Simulation summary

Crystal, Space group, Case, Functional, two-signed Seebeck coefficient at 900 K [uV/K]
TlBiS₄, Ibca, "temperature: 900, bands: hse06, doping: 19", "Boltzmann transport in two models of scattering (r2SCAN's bands fitted to HSE06's, with spin-orbit coupling)", -16
Ag₃AuIn₂Ga₂Te₈, P4̄, "temperature: 900, bands: hse06, doping: 19", "Boltzmann transport in two models of scattering (r2SCAN's bands fitted to HSE06's, with spin-orbit coupling)", -269
Ag₂PdO₃, R32, "temperature: 900, bands: hse06, doping: 19", "Boltzmann transport in two models of scattering (r2SCAN's bands fitted to HSE06's, with spin-orbit coupling)", -345
Zn₂BiSb₃, P4₁, "temperature: 900, bands: hse06, doping: 19", "Boltzmann transport in two models of scattering (r2SCAN's bands fitted to HSE06's, with spin-orbit coupling)", 0.0
RbSn₃Sb₃, Pnma, "temperature: 900, bands: hse06, doping: 19", "Boltzmann transport in two models of scattering (r2SCAN's bands fitted to HSE06's, with spin-orbit coupling)", 65